tetragonal TaW2Mo4 (space group I4mm) was studied in r2SCAN meta-GGA, where its average DOS within approximately ±0.2 eV of the Fermi level equals 0.358 states/eV per atom.